Computed values

[DFT (r2SCAN)] MoRu7 (P-6m2, #187), (0001) slab, MoRu3-terminated, with 4 Ru beneath: work function Φ = 4.86 eV
[r²SCAN with HSE06 band edges] KNb3O8 (Cmcm), N on O's site, site 4c at 0 0.28 0.25: zero-phonon energy for electron capture at a centre of charge 0 = 2.57 eV, Franck-Condon shift d_FC for capture of an electron by a center of charge 0 = 0.89 eV, avg. phonon energy (e⁻ capture at q = 0) = 67 meV, Huang–Rhys factor (lower bound) for electron capture in the 0 charge state = 13.4, classical nonradiative multiphonon (NMP) barrier for electron capture in charge state 0 = 0.79 eV, E_em (radiative e⁻ capture, initial charge 0) = 1.68 eV
[r²SCAN+rVV10 with HSE06 band edges] PtS2 (platinum(IV) sulfide) (R-3m, #166), phosphorus-on-sulfur substitution: no. of unpaired electrons for defect charge +1 = 0.00, no. of unpaired electrons for defect charge 0 = 1, no. of unpaired electrons for defect charge -1 = 0.00
[r²SCAN+rVV10 with HSE06 band edges] Mg2ZnTe3 (Cc, #9), holmium-on-zinc substitution, optimal growth conditions for forming the defect: formation energy for E_F in the middle of the band gap = 1.29 eV